Calculated properties

Compound, Space group, Case, Theory, Theoretical band gap Eg [eV]
(100) orthorhombic ordered Ba₁.₅Sr₀.₅Bi surface, No. 71, 10.6 Å thin film, DFT-PBEsol, 0.23